Calculated properties

O-deficient site (V_O) with 2 H added, close to the a-Al<sub>2</sub>O<sub>3</sub>/a-InGaZnO<sub>4</sub> interface, depth in a-InGaZnO<sub>4</sub> = 2.5 Å, relative to interface 2 / DFT-HSE06 (remark: one site in one model; includes a wider rearrangement of the stack; not checked against measurements) / E<sub>bind</sub> (>0 if bound) with respect to 2 separate H_i at 4.7 Å inside a-InGaZnO<sub>4</sub>, E<sub>F</sub> at the a-InGaZnO<sub>4</sub> conduction-band minimum: -0.85 eV